Simulation summary

Crystal; Space group; Case; Method; Remark; Result; measured
wurtzite cadmium oxide; P63mc, hexagonal; initial space group Cmc21; RPA@r²SCAN; -; formation energy from the elements -1.2 eV/atom; CdO (cubic, Fm-3m): formation enthalpy = -254.6 kJ/mol (293 K)
ordered In0.75Ga0.25P; Pmm2, orthorhombic; -; DFT (r2SCAN); -; "calculated density 4.598 g/cm^3; average nearest-neighbor distance 2.462 angstrom; length of lattice vector a 4.089 angstrom; lattice parameter b 8.198 angstrom; c-axis lattice parameter 5.796 angstrom; P-site bond length averaged over the 4 nearest neighbours 2.510 angstrom"; -
In3ZnCa2; Cm, monoclinic; -; DFT (r2SCAN); -; electrical resistivity at 300 K 32 uOhm cm; -
InRhRuHf; F-43m, cubic; -; DFT (LDA); -; formation energy from the elements -0.7 eV/atom; -
W2Ca3P6; I4/mmm, tetragonal; -; MS0; doubtful: it includes the strain energy of another functional's geometry; formation energy from the elements -0.5 eV/atom; -
AgPd; Pmmn, orthorhombic; -; DFT (PBEsol); without LO-TO splitting; highest phonon wavenumber at q = 0 (without LO–TO splitting) 203 1/cm; -
InSbO3; R3m; -; DFT (PBEsol); -; K0 79 GPa; -
Cu4Zn2Sn2Se7S; P1; at 3 GPa; PET-MAD-S 1.6 (machine-learned potential); -; minimum optical phonon frequency ω_min at the Γ point (imaginary modes negative) 38.99 1/cm; -
AlGaPSb; P-4m2, tetragonal; at p = 4.5 GPa; DFT (r2SCAN); -; ΔV/V0 -5.630 %; -
CuK2Br; Cmcm, orthorhombic; -; r²SCAN+D3(BJ); -; V/N 34 Å3/atom; -
rhombohedral CuLaO3; -; uniaxial [11-20] strain of -1.2%; OFR2; -; near-Fermi-level density of states (DOS, window half-width ≈ 0.2 eV) 0.269 states/eV per atom; -
ordered Sn0.25Si0.75; Imm2, orthorhombic; uniaxial [001] strain of -0.8%; DFT (PBEsol); -; V/N 23 Å3/atom; -